With LDA, we obtain for the (010) rhombohedral Al2AsSb surface (space group R-3m) (9.5-Å-thick slab) (remark: doubtful: it includes the strain energy of another functional's geometry) an E_surf of 0.83 J/m^2.
Calculations on the (10-10) hexagonal CsMnBr3 surface (space group P63/mmc) (13.1-Å-thick slab) with HSE06 (remark: not the ground state) yield a net spin moment of 1.00 μB per atom.
Calculations on the (11-20) trigonal Si5C3 surface (space group P3m1) (6.3-Å-thick slab) with MACE-MPA-0 (machine-learned potential) yield an E_surf of 1.58 J/m^2.
With HISS, we obtain for a neutral S-on-Se antisite (S_Se) (site 2 of 2) in a sheet of Zr3S2Se4 (simulation box of 27 atoms) a theoretical largest energy gap near the Fermi level of 1.849 eV and a theoretical energy of the lowest unoccupied state relative to the highest occupied state of 1.849 eV.
Calculations on a neutral Ag interstitial (Ag_i) in tetragonal LaAgGa2Al (space group I-4m2) (25-atom supercell, referenced to the pure elements) with PET-OMat-S (machine-learned potential) yield a defect formation enthalpy ΔHf of 2.52 eV.
With PET-OMat-S (machine-learned potential), we obtain for TlCdSbCl6 (space group P312) a volume of 33.2 Å³ per atom.
With SevenNet-l3i5 (machine-learned potential), we obtain for Ti substituting for Bi in GeBi2Te4 (space group R-3m) (1 in 8) (remark: doubtful: it includes the strain energy of another functional's geometry) a substitution energy of -0.81 eV.
With r²SCAN, we obtain for rhombohedral Ti7MoC4 (space group R3m) a density of electronic states g(E) within roughly 0.4 eV on either side of the Fermi level of 0.617 states/eV per atom.
Calculations on the (11-20) wurtzite MnTe surface (space group P63mc) (6.6-Å-thick slab) with PBEsol (remark: not the ground state) yield a largest single-site spin moment (m_max) of 4.298 Bohr magnetons.
With r²SCAN+SOC, we obtain for the (100) monoclinic Pd8Cu2In surface (space group C2/m) (6.6-Å-thick slab) (remark: doubtful: it includes the strain energy of another functional's geometry) an E_surf of 1.76 J/m^2.
Calculations on the (110) tetragonal Ta4NbMo5 surface (space group P4/mmm) (6.8-Å-thick slab) with HSE06 yield a WF of 4.77 eV.
Calculations on orthorhombic FeRuZn6 (space group Cmcm) with GAM (remark: not the ground state) yield a density of electronic states g(E) within roughly 0.4 eV on either side of the Fermi level of 0.430 states/eV per atom, a spin polarization near the Fermi level of -43.51 % and a largest single-site spin moment (m_max) of 2.405 Bohr magnetons.